When a ruthenium substitutional on cadmium in stannite copper cadmium germanium selenide (1 in every 4 substituted) is calculated with DFT (PBEsol), the ΔE_sub is 2.2 eV.

When an arsenic substitutional on phosphorus in Pa3P4 [I-43d, #220] (1 in every 16 substituted) is calculated with DFT (PBEsol), the ΔE_sub is 0.5 eV.

When Al substituting for Si (7-fold site) in Pd2AuSi4 [R-3m] (1 in 28) is calculated with DFT (r2SCAN), the ΔE_sub is -0.8 eV.

When a germanium substitutional on nitrogen (6-fold site) in ZnHfN2 [P3m1, #156] (1 in every 18 substituted) is calculated with optB86b-vdW (remark: doubtful: it includes the strain energy of another functional's geometry), the ΔE_sub is 4.6 eV.

We ran PET-MAD-S 1.6+D3(BJ) (machine-learned potential) on a tellurium substitutional on phosphorus (site 5 of 8) in ordered In0.625Ga0.375P [Cm, #8] (1 in every 24 substituted) and found that its ΔE_sub is 0.4 eV.

We ran rVV10 on a chromium substitutional on vanadium in VSnS2Se2 [P-3m1, #164] (1 in every 4 substituted) and found that its ΔE_sub is 0.6 eV.

When Fe substituting for Cr in BaCrS2 [P4/nmm] (1 in 8) is calculated with r2SCAN+rVV10, the ΔE_sub is 0.8 eV.

When In substituting for Ni in NiCo2S4 [I41/amd] (1 in 4) is calculated with SCAN (remark: doubtful: it includes the strain energy of another functional's geometry), the ΔE_sub is 0.1 eV.

We ran BLYP on a titanium substitutional on silver in L12 Pt3Ag [Pm-3m, #221] (1 in every 8 substituted) (remark: doubtful: it includes the strain energy of another functional's geometry) and found that its ΔE_sub is -3.8 eV.

When a niobium substitutional on vanadium in V2W3N5 [P-6m2, #187] (1 in every 8 substituted) is calculated with DFT (r2SCAN) (remark: doubtful: the cells may differ in a second way, such as a distortion that only some of them made, so their differences needn't come from the stated change), the ΔE_sub is 0.2 eV.

We ran MACE-MPA-0 (machine-learned potential) on an antimony substitutional on tellurium (site 1 of 3) in Zn7S4Te3 [R3m, #160] (1 in every 9 substituted) and found that its ΔE_sub is 1.3 eV.

When Pb substituting for Ga (site 1 of 2) in InGa2Al3Sb6 [Pm] (1 in 8) is calculated with hybrid DFT (HSE06) (remark: doubtful: it includes the strain energy of another functional's geometry), the ΔE_sub is 1.5 eV.